Simulation summary

Formula	Functional	Remark	Area-specific resistance [fΩ m²]	Mean probability of electron backscattering at the interface [%]	G/A (Landauer) [×10¹⁵ S/m²]
Σ17 (530)[001] symmetric tilt grain boundary in bcc W	PBEsol + Landauer transport	the same calculation in r2SCAN missed its lab check	1.39	56.3	0.4036